First-principles data

AgScZrSe4 in Imma; r²SCAN+rVV10; rms displacement at 298 K (Ag, a): 0.124 Å; rms displacement at 298 K (Ag, b): 0.138 Å; rms displacement at 298 K (Ag, c): 0.129 Å; rms displacement at 298 K (Sc, a): 0.116 Å; rms displacement at 298 K (Sc, b): 0.111 Å; rms displacement at 298 K (Sc, c): 0.111 Å
BiNiSe in P2<sub>1</sub>3; r2SCAN; vibrational free energy (50 K): 24 meV/atom; vibrational free energy (100 K): 19 meV/atom; vibrational free energy (200 K): -4 meV/atom; vibrational free energy (298 K): -39 meV/atom; vibrational free energy (600 K): -188 meV/atom; vibrational free energy (1000 K): -447 meV/atom